Simulation summary

tantalum at the coincidence-lattice interface between Ru(0001) and the N-terminated (000-1) face of wurtzite-structure AlN, 0.76 nm² of interface per solute atom, surface cell ratio 4:3, relative rotation 30°, residual AlN strain 0.5% / 0.5%
functional: DFT-r2SCAN
remark: not checked against measurements; an idealized interface, with no sites tried inside the AlN; includes a transfer of charge that parted faces wouldn't have
free-surface segregation energy from a substitutional site in bulk Ru (negative if bound) (solute on the AlN fracture surface): -2.78 eV

Au at the coincidence interface of Ru(0001) with Ti-terminated TiN(111), one solute atom per 1.01 nm², matched at 16:13 surface cells, rotated by 13.9°, TiN strained by 0.3% and 0.3%
functional: DFT-r2SCAN
remark: not checked against measurements; an idealized interface, with no sites tried inside the TiN; the conductor would break within itself first
free-surface segregation energy from a substitutional site in bulk Ru (negative if bound) (solute on the TiN fracture surface): -2.22 eV